CuCo (space group #221) by PBEsol → crystal density 9.290 g/cm³, mean NN distance 2.423 angstrom, a-axis length 2.797 angstrom, mean Cu-site bond distance (CN = 8) 2.423 angstrom